Calculated properties

We ran PBEsol + Kubo-Greenwood on amorphous Cu65P35 (a-Cu65P35) (melt-quenched, frozen ions) (remark: the same calculation in r2SCAN missed its lab check on glasses; a learned potential made the glass) and found that its residual resistivity ρ_0 is 218 μΩ cm.